First-principles data

zirconium cobalt nickel phosphide (ZrCoNi2P) (space group No. 51) was studied in r2SCAN+rVV10, where its E_f equals -0.7 eV per atom.